{"compound": "vacuum-separated HfO₂ (011) slab containing 8 cation planes and constructed from the non-centrosymmetric orthorhombic structure (space group Pca2_1)", "system": "polar c axis, 37 Å² surface cell with 2 H₂O adsorbed per face and 1 H⁺ moved from the P+ face to the P− face", "method": "PBEsol on r2SCAN+rVV10 geometries", "remark": "not checked against measurements", "surface energy γ (mean of both faces, relative to the crystal and free H2O at 0 K) [J/m²]": 0.23, "formation energy relative to monoclinic P21/c bulk and gas-phase H₂O at 0 K [meV per cation]": 126.4, "energy of the parent bulk crystal relative to the bulk monoclinic (P21/c) phase [meV per cation]": 60.0}
{"compound": "titanium nitride (TiN)", "space_group": "Fm3̄m, cubic", "system": "Ga_Ti at the unstable stacking fault along the 1/2[11̄0] slip path on (110)", "method": "RPBE on r2SCAN geometries", "remark": "not checked against measurements; the reference site may not be converged", "ΔE_seg (site adjacent to the fault plane, nearest position, negative = segregation favored) [eV]": -0.336}
{"compound": "H-covered Si(001)-2×1, strained by +3.0% in its plane", "system": "reaction Si2H6(g) + H* → SiH3* + SiH4(g) (exchange with a surface group; the molecule's Si atom gives one of its own H atoms to the leaving group, and takes the surface's) at a surface Si atom, surface cell area 2.51 nm²", "method": "transition-state theory on HSE06-D3(BJ)//r2SCAN+rVV10", "remark": "not checked against measurements", "log10(k/s⁻¹) from the adsorbed state at 800 °C": 4.3, "log10(k/s⁻¹) from the adsorbed state at 1000 °C": 5.7}
{"compound": "N on S's site beside N on S's site in the same plane in free-standing monolayer 2H-MoS2", "method": "r2SCAN+rVV10 + SOC", "remark": "such values missed their lab check", "trap level Et − Ev (1+/0) [eV]": -0.24, "trap depth Ec − Et (1+/0) [eV]": 1.97, "vacuum-aligned ε(+1/0) [eV]": -6.37, "trap level Et − Ev (0/1-) [eV]": 0.99, "trap depth Ec − Et (0/1-) [eV]": 0.74, "vacuum-aligned ε(0/-1) [eV]": -5.13}